Simulation summary

With G0W0@ωB97X-D3(BJ)//ωB97X-D3(BJ), we obtain for gaseous SnF4(py) (name: tetrafluoro(pyridine)tin) (remark: not checked against measurements) a binding energy of occupied level 2 (counted from the highest, with levels of like energy grouped) of 12.0 eV, a binding energy of occupied level 3 (counted from the highest, with levels of like energy grouped) of 12.6 eV, a binding energy of occupied level 4 (counted from the highest, with levels of like energy grouped) of 13.7 eV, a binding energy of occupied level 5 (counted from the highest, with levels of like energy grouped) of 14.0 eV, a binding energy of occupied level 6 (counted from the highest, with levels of like energy grouped) of 14.3 eV and a binding energy of occupied level 7 (counted from the highest, with levels of like energy grouped) of 14.4 eV. Calculations on gaseous Al(CF3)3 (name: tris(trifluoromethyl)aluminium) with G0W0@ωB97X-D3(BJ)//ωB97X-D3(BJ) (remark: not checked against measurements) yield a binding energy of occupied level 2 (counted from the highest, with levels of like energy grouped) of 14.6 eV, a binding energy of occupied level 3 (counted from the highest, with levels of like energy grouped) of 15.6 eV, a binding energy of occupied level 4 (counted from the highest, with levels of like energy grouped) of 16.2 eV, a binding energy of occupied level 5 (counted from the highest, with levels of like energy grouped) of 17.2 eV, a binding energy of occupied level 6 (counted from the highest, with levels of like energy grouped) of 19.7 eV and a binding energy of occupied level 7 (counted from the highest, with levels of like energy grouped) of 20.4 eV. Calculations on gaseous CdBr2 (name: cadmium dibromide) with G0W0@ωB97X-D3(BJ)//ωB97X-D3(BJ) (remark: not checked against measurements) yield a binding energy of occupied level 2 (counted from the highest, with levels of like energy grouped) of 11.1 eV, a binding energy of occupied level 3 (counted from the highest, with levels of like energy grouped) of 11.7 eV, a binding energy of occupied level 4 (counted from the highest, with levels of like energy grouped) of 12.6 eV, a binding energy of occupied level 5 (counted from the highest, with levels of like energy grouped) of 19.2 eV, a binding energy of occupied level 6 (counted from the highest, with levels of like energy grouped) of 19.5 eV and a binding energy of occupied level 7 (counted from the highest, with levels of like energy grouped) of 23.8 eV. Calculations on gaseous TeH(iPr) (name: hydrido(isopropyl)tellurium) with G0W0@ωB97X-D3(BJ)//ωB97X-D3(BJ) (remark: not checked against measurements) yield a binding energy of occupied level 2 (counted from the highest, with levels of like energy grouped) of 10.2 eV, a binding energy of occupied level 3 (counted from the highest, with levels of like energy grouped) of 11.9 eV, a binding energy of occupied level 4 (counted from the highest, with levels of like energy grouped) of 12.7 eV, a binding energy of occupied level 5 (counted from the highest, with levels of like energy grouped) of 12.7 eV, a binding energy of occupied level 6 (counted from the highest, with levels of like energy grouped) of 14.1 eV and a binding energy of occupied level 7 (counted from the highest, with levels of like energy grouped) of 14.6 eV. With G0W0@ωB97X-D3(BJ)//ωB97X-D3(BJ), we obtain for gaseous ZnEtBr (name: bromo(ethyl)zinc) (remark: not checked against measurements) a binding energy of occupied level 2 (counted from the highest, with levels of like energy grouped) of 10.5 eV, a binding energy of occupied level 3 (counted from the highest, with levels of like energy grouped) of 12.3 eV, a binding energy of occupied level 4 (counted from the highest, with levels of like energy grouped) of 12.8 eV, a binding energy of occupied level 5 (counted from the highest, with levels of like energy grouped) of 13.2 eV, a binding energy of occupied level 6 (counted from the highest, with levels of like energy grouped) of 14.8 eV and a binding energy of occupied level 7 (counted from the highest, with levels of like energy grouped) of 15.4 eV. With G0W0@ωB97X-D3(BJ)//ωB97X-D3(BJ), we obtain for gaseous GaH3(C2H4) (name: (ethylene)trihydridogallium) (remark: not checked against measurements) a binding energy of occupied level 2 (counted from the highest, with levels of like energy grouped) of 11.3 eV, a binding energy of occupied level 3 (counted from the highest, with levels of like energy grouped) of 14.0 eV, a binding energy of occupied level 4 (counted from the highest, with levels of like energy grouped) of 15.5 eV, a binding energy of occupied level 5 (counted from the highest, with levels of like energy grouped) of 15.6 eV, a binding energy of occupied level 6 (counted from the highest, with levels of like energy grouped) of 17.3 eV and a binding energy of occupied level 7 (counted from the highest, with levels of like energy grouped) of 20.5 eV. With G0W0@ωB97X-D3(BJ)//ωB97X-D3(BJ), we obtain for gaseous SnMe3(OSiMe3) (name: trimethyl(trimethylsiloxo)tin) (remark: not checked against measurements) a binding energy of occupied level 2 (counted from the highest, with levels of like energy grouped) of 10.0 eV, a binding energy of occupied level 3 (counted from the highest, with levels of like energy grouped) of 10.5 eV, a binding energy of occupied level 4 (counted from the highest, with levels of like energy grouped) of 11.9 eV, a binding energy of occupied level 5 (counted from the highest, with levels of like energy grouped) of 12.2 eV, a binding energy of occupied level 6 (counted from the highest, with levels of like energy grouped) of 13.3 eV and a binding energy of occupied level 7 (counted from the highest, with levels of like energy grouped) of 13.6 eV. With G0W0@ωB97X-D3(BJ)//ωB97X-D3(BJ), we obtain for gaseous GaMe2Br (name: bromodimethylgallium) (remark: not checked against measurements) a binding energy of occupied level 2 (counted from the highest, with levels of like energy grouped) of 10.5 eV, a binding energy of occupied level 3 (counted from the highest, with levels of like energy grouped) of 10.9 eV, a binding energy of occupied level 4 (counted from the highest, with levels of like energy grouped) of 11.1 eV, a binding energy of occupied level 5 (counted from the highest, with levels of like energy grouped) of 14.4 eV, a binding energy of occupied level 6 (counted from the highest, with levels of like energy grouped) of 14.5 eV and a binding energy of occupied level 7 (counted from the highest, with levels of like energy grouped) of 22.3 eV. With G0W0@ωB97X-D3(BJ)//ωB97X-D3(BJ), we obtain for gaseous AlF3(py) (name: trifluoro(pyridine)aluminium) (remark: not checked against measurements) a binding energy of occupied level 2 (counted from the highest, with levels of like energy grouped) of 12.0 eV, a binding energy of occupied level 3 (counted from the highest, with levels of like energy grouped) of 13.0 eV, a binding energy of occupied level 4 (counted from the highest, with levels of like energy grouped) of 13.5 eV, a binding energy of occupied level 5 (counted from the highest, with levels of like energy grouped) of 13.9 eV, a binding energy of occupied level 6 (counted from the highest, with levels of like energy grouped) of 14.3 eV and a binding energy of occupied level 7 (counted from the highest, with levels of like energy grouped) of 14.3 eV.